{"formula": "monoclinic ZrO2", "sg": "P21/c", "case": "interstitial H next to interstitial H, in its lowest form at each charge", "xc": "HSE06", "remark": "the pair may not be bound; it may have changed its form; not checked against measurements", "transition level above the valence band top at +2% biaxial strain in the (001) plane (+2/0) [eV]": 3.537}
{"formula": "tetragonal (P42/nmc) HfO2 with Si on 12.5% of the cation sites, with the dopants filling adjacent cation planes in turn, normal to the polar phase's b axis", "case": "stress-free, Hf28Si4O64 cell", "xc": "r2SCAN+rVV10", "remark": "this method missed its lab check", "mean static permittivity (at fixed strain)": 30.1, "lowest principal static permittivity (at fixed strain)": 22.3, "middle principal static permittivity (at fixed strain)": 32.1, "highest principal static permittivity (at fixed strain)": 35.9}
{"formula": "reaction PtSi(s) + Pt(CH3)2(cod)(g) → Pt2Si(s) + 11/2 C(s) + 9/2 CH4(g)", "case": "cod: 1,5-cyclooctadiene", "xc": "rev-vdW-DF2", "remark": "this method missed its lab check, putting depositions too far uphill", "electronic reaction energy [eV]": -5.23, "reaction free energy with each gas at 1 bar (200 °C) [eV]": -7.67, "reaction free energy with each gas at 1 bar (300 °C) [eV]": -8.12, "reaction free energy with each gas at 1 bar (400 °C) [eV]": -8.56}
{"formula": "rutile GeO2", "sg": "P42/mnm", "case": "F on O's site next to a vacancy of Ge, charge -2, spin 1/2, about Cs symmetry, nucleus: O with 3 Ge at 1.87 to 1.92 Å, 2.65 Å from the atom with the most spin, mean of 2 alike", "xc": "HSE06", "isotropic ¹⁷O hyperfine coupling a [MHz]": -3.95, "axial ¹⁷O hyperfine coupling b (A∥ = a + 2b) [MHz]": -3.66, "quadrupole coupling eQVzz/h of ¹⁷O [MHz]": 7.64, "field-gradient asymmetry η": 0.14, "net spin on the atom (in its Voronoi cell) [electrons]": 0.017, "net s spin on the atom (in its PAW sphere) [electrons]": 0.001}
{"formula": "an O vacancy holding two H in amorphous In-Ga-Zn oxide (In:Ga:Zn = 4:2:3)", "case": "6 sampled sites that can trap electrons, Fermi level at the conduction band minimum", "xc": "HSE06", "remark": "a learned potential made the glass; not checked against measurements", "share of sites whose stable charge is +2 [%]": 100}
{"formula": "decomposition of chemisorbed or physisorbed CH2C to surface-bound CHC and H on Al/Co-terminated CoAl(110)", "xc": "harmonic transition-state theory on rev-vdW-DF2", "remark": "this method missed its lab check on barriers", "log10 of the forward rate constant in s⁻¹ (200 °C)": 5.2, "log10 of the forward rate constant in s⁻¹ (300 °C)": 6.7, "log10 of the forward rate constant in s⁻¹ (400 °C)": 7.7, "log10 of the backward rate constant in s⁻¹ (300 °C, per site at unit coverages)": 5.5}
{"formula": "SiO2/Si(111)", "case": "O vacancy (charge 0; 3.8 Å into the amorphous SiO2 from the interface; nearest its centre are Si at 1.4 Å, Si at 1.4 Å and O at 2.4 Å) in a stack", "xc": "PBEsol on HSE06 geometries", "remark": "atoms' shifts narrowly missed their lab check; one small model of the interface", "initial-state Si 2p binding-energy shift caused by the defect (mean over 2 atoms 1.4 Å from the defect's centre) [eV]": 0.03, "initial-state O 1s binding-energy shift caused by the defect (mean over 2 atoms 2.4 Å from the defect's centre) [eV]": 0.03, "initial-state O 1s binding-energy shift caused by the defect (mean over 2 atoms 2.5 Å from the defect's centre) [eV]": 0.03, "initial-state O 1s binding-energy shift caused by the defect (mean over 2 atoms 2.6 Å from the defect's centre) [eV]": 0.01, "initial-state O 1s binding-energy shift caused by the defect (one atom 2.8 Å from the defect's centre) [eV]": 0.13, "initial-state O 1s binding-energy shift caused by the defect (one atom 3.2 Å from the defect's centre) [eV]": 0.03}
{"formula": "otherwise H-covered 3C-SiC(001)-2×1", "case": "band of the C-H stretch of CH bonded to C and Si (2 modes per cell) at the reacting site after the step C2H2(g) → C2H2* (at the two atoms of one dimer (bare Si and bare Si)), 1.5 nm² cell", "xc": "PBEsol", "remark": "the product may have lower forms", "harmonic wavenumber (intensity-weighted mean) [cm-1]": 3026}
{"formula": "initially bare Ag(100), after adsorbing 12.0 Br per nm²", "case": "reaction HBr(g) → Br(surface) + 1/2 H2(g), 1.33 nm² cell", "xc": "rev-vdW-DF2//r2SCAN+rVV10", "remark": "r2SCAN+rVV10 missed its lab check; a rebuilt layer, which a real surface needn't reach", "mean reaction energy (from zero up to this coverage) [eV]": -0.77}
{"formula": "InGaZnO4 (amorphous)", "case": "Zn atom (bonded to 5 O; 3.15 Å from the defect) at an O vacancy (charge 0; the missing O was bonded to 2 Ga and 1 Zn; nearest metals Ga at 1.6 Å, Zn at 1.6 Å, Ga at 1.7 Å, Zn at 3.1 Å and In at 3.3 Å)", "xc": "HSE06 on r2SCAN geometries", "remark": "such values missed their lab check; a learned potential made the glass", "quadrupole coupling C_Q of ⁶⁷Zn [MHz]": 18.9}
{"formula": "reaction Rh(CH2CHCHCH2)(Cp)* → Rh(CH2CHCCH2)(Cp)* + H* on Rh(211)", "xc": "rev-vdW-DF2", "remark": "this method puts whole depositions too far uphill", "reaction energy (each species adsorbed separately) [eV]": -0.77}
{"formula": "threefold-coordinated Si atom (neighbors Ge, O and Si) with H added near the interface of HfO2/SiO2 on Si0.5Ge0.5(001) biaxially strained to match Si", "case": "0.4 Å into the Si0.5Ge0.5 from interface 4, the lower (001) face of Si0.5Ge0.5 against SiO2", "xc": "HSE06", "remark": "one site in one model; a lower structure may be missing; includes a wider rearrangement of the stack; this method missed its lab check", "binding energy (positive if bound) relative to interstitial H 6.7 Å into the Si0.5Ge0.5 (Fermi level at the VBM of Si0.5Ge0.5) [eV]": 2.59}